DFT results

Formula & Space group & Functional & Result \\
\hline
AuBe5-type ZrNi$_{5}$ & F$\bar{4}$3m, No. 216 & DFT-r2SCAN & spin moment of zirconium 0.11 μB; spin moment of nickel 0.70 μB \\
Au2 Zr1 & I4/mmm, No. 139 & BEEF-vdW & spin moment of zirconium 0.12 μB \\
B2 ZrCo & - & r2SCANh & spin moment of zirconium 0.34 μB; spin moment of cobalt 1.73 μB \\
C15 ZrCo2 & Fd-3m & DFT-PBE & spin moment of zirconium 0.07 μB; spin moment of cobalt 0.30 μB \\
Zr3Al & Pm-3m & SCAN & spin moment of zirconium 0.00 μB \\